AgSnTm (space group P-62m) by DFT-r2SCAN -> Tm 5d PDOS per atom integrated over occupied states 2.1, centre of gravity of the occupied Tm 5d states with respect to the Fermi energy -2.50 eV, Ag 4d PDOS per atom integrated over occupied states 9.8, centre of gravity of the occupied Ag 4d states with respect to the Fermi energy -5.34 eV, Sn 5s PDOS per atom integrated over occupied states 1.4, centre of gravity of the occupied Sn 5s states with respect to the Fermi energy -8.07 eV
AgMn(SeO4)2 (space group P-1) by DFT-r2SCAN -> compression modulus 38 GPa
Ag2BiS4Y (space group P2/m) by DFT-r2SCAN -> S 3p PDOS per atom integrated over occupied states 4.8, centroid of the occupied S 3p PDOS (E_VBM = 0) -3.10 eV
Ge7La3Ni2 (space group Cmmm) by DFT-r2SCAN -> density of states at the Fermi level 0.34 per eV per atom
CsRbS4Y2 (space group P-6m2) by r2SCAN with spin–orbit coupling -> r2SCAN band gap with spin-orbit coupling 2.62 eV
CePI (space group C2/m) by r2SCAN+rVV10 shifted to the HSE06 gap -> n(0) 2.82, high-frequency relative permittivity 7.97, RI at 589 nm 3.30, Δn (long-wavelength limit) 0.312, birefringence value (Δn) at λ = 589 nm 1.060, direct absorption edge (α = 1 μm⁻¹) 1.26 eV
Ag2Al2SeS3 (space group C2) by DFT-r2SCAN -> average Bader charge of Ag 0.42 e, average Bader charge of Al 2.32 e, average Bader charge of Se -1.30 e, average Bader charge of S -1.40 e
InNaS4Sn (space group I-4) by r2SCAN+rVV10 -> shortest Sn–S bond length 2.40 angstrom, shortest In–S bond length 2.47 angstrom, shortest Na–S bond length 2.82 angstrom